We ran DFT-r2SCAN on AlCrO₃ (P6₃/mmc) and found that its shear modulus is 121 GPa and its E-modulus is 309 GPa.